DFT results

1. NiIrGe [P4/nmm], (001) facet, 12.2 Å film: DFT-PBE work function 4.85 eV
2. Pb2CGe [R3m], (11-20) surface, 6.1 Å film: PBE+D3 work function 3.32 eV
3. C54 TiGe2, (100) facet, 5.1 Å film: WC work function 4.72 eV
4. HfTaC2 [R-3m], (11-20) facet, 9.6 Å film: DFT-r2SCAN work function 3.62 eV
5. Ru2Cu3Al5 [C2/m], (110) facet, 15.9 Å film: DFT-r2SCAN work function 4.52 eV
6. δ1-MoN, (11-20) facet, 8.6 Å film: DFT-PBEsol work function 4.42 eV; vs experimental value: MoN (phase not stated): work function = 5.33 eV (capacitor top electrode material)
7. C11b NbSi2, (100) facet, 4.9 Å film: DFT-PBE work function 4.35 eV; vs experimental value: NbSi2 (P6222): work function = 4.18 eV (298 K)
8. LiGeSi [R3m], (11-20) facet, 7.7 Å film: DFT-PBE work function 3.43 eV
9. layered LiTiO2 [R-3m], (11-20) facet, 8.6 Å film: DFT-r2SCAN work function 2.81 eV
10. L10 NiFe [P4/mmm], (101) surface, 12.3 Å film: DFT-r2SCAN work function 4.92 eV
11. 211 MAX phase Nb2AlC, (11-20) facet, 4.7 Å film: DFT-PBEsol work function 3.42 eV
12. rammelsbergite (NiAs2) [Pnnm], (100) surface, 11.7 Å film: DFT-PBEsol work function 4.79 eV
13. orthorhombic MnCoSi, (100) facet, 5.7 Å film: DFT (LDA) work function 3.94 eV
14. TiSn2S3Se3 [R3], isolated sheet, 3 layers: DFT (LDA) (remark: doubtful) work function 6.30 eV
15. ordered HfS1.5Se0.5, neutral point defect V_{S} (site 1 of 3) in a sheet, 36-atom cell: DFT (LDA) work function 5.07 eV
16. TaMnSi4 [C2/m], (100) facet, 7.8 Å film: DFT-PBEsol work function 4.74 eV